Formula & Symmetry & Case & Functional & Remark & Result \\
\hline
orthorhombic Y$_2$Te$_2$S & Immm & - & r2SCAN+rVV10 & - & net magnetic moment μ 0.00 μ_B/atom \\
antiperovskite La3InN & Pm-3m & (111) surface & PBE & - & specific surface energy 0.97 J/m2 \\
H/Br co-terminated diamond (111) (66.7% H, 33.3% Br, ε = −2%) & - & - & PBEsol & - & grafting energy E$_{graft}$ 0.266 eV per site \\
crystal of ZnO with lithium doping of 10^15.5 per cm³, thermally annealed at 950 °C following 950 °C growth at anion share 1 under hydrogen at 10^0 bar & - & - & r2SCAN & hydrogen from H2 or its compound with the anion, whichever gives it the lower chemical potential & Fermi level E$_F$ at T = 300 K 0.265 eV; log10 of the solubility limit in cm⁻³ 20.81; supersaturation expressed as a chemical potential difference -1.90 eV \\
monoclinic RuAsTe & P2$_1$/c & (001) surface plane & r2SCAN+rVV10 & - & specific surface energy 1.36 J/m2 \\
cubic lanthanum actinium aluminum oxide LaAcAl$_2$O$_6$ & Fm$\bar{3}$m & H interstitial & r2SCAN & - & E$_{bind}$ (single H interstitial) -3.64 eV; volume change on inserting one H atom 5.0 Å^3; M$_{tot}$(host cell + one H atom) − M$_{tot}$(host cell) 0.96 μB \\
SrPtBe & P213 & (201) surface & r2SCAN+rVV10 & - & specific surface energy 1.08 J/m2 \\
rhombohedral Gd$_3$Pt$_4$ intermetallic & R$\bar{3}$ & - & r2SCAN & - & mean atomic volume 21.0 Å^3/atom \\